Calculated properties

Within RPBE//rev-vdW-DF2, the dissociation of adsorbed SiH(CH3)3 into adsorbed Si(CH3)3 and H on Si-precovered Ru(0001) (11.8 Si atoms per nm²) (slab area 1.02 × 10⁻¹⁴ cm² per cell) (remark: the surface itself rearranges; the layer rearranges into a lower form than its reference; counts from the reactant's rearranged layer; the reactant is unbound in this method, so this means little) is found to have an activation barrier from the adsorbed reactant of 0.36 eV.
the elementary step MoOCl* + * → MoCl* + O* on Mo(321) was studied in RPBE//rev-vdW-DF2, where its activation barrier from the adsorbed reactant equals 0.55 eV.